{"formula": "rock-salt InN", "sg": "Fm-3m, #225", "experiment": "InN (P63mc): Debye temperature 660 K (calorimetric, fit over narrow temperature range, heat capacity Debye fit)", "xc": "LDA", "Hill-averaged Poisson ratio": 0.257, "longitudinal wave speed cL in a polycrystal [km/s]": 6.237, "vt (polycrystal) [km/s]": 3.567, "Debye temperature (elastic) [K]": 509.7}
{"formula": "CSe2", "sg": "P4_2/mnm, #136", "case": "pressurized to 1.5 GPa", "xc": "HSE06+D3", "remark": "doubtful", "electron band mass [m0]": 0.76}
{"formula": "IrPd", "sg": "I41/amd", "xc": "r²SCAN", "single-crystal elastic constant C13 [GPa]": 218.7, "single-crystal elastic constant C33 [GPa]": 423.9, "single-crystal elastic constant C44 [GPa]": 145.4, "Hill-averaged Poisson ratio": 0.310, "longitudinal wave speed cL in a polycrystal [km/s]": 5.096, "vt (polycrystal) [km/s]": 2.673}
{"formula": "O9P2Ti2", "sg": "P2_1/c, #14", "xc": "HSE06", "shortest Ti–neighbor distance in the first coordination shell [Å]": 1.702, "maximum distance from Ti to its first-shell neighbors [Å]": 1.970}